## calcium lanthanum manganese oxide (CaLa2MnO6) in R-3, No. 148
r2SCAN + SOC results
magnetic anisotropy constant K: 0.048 MJ/m³
magnetocrystalline energy: 0.039 meV per magnetic atom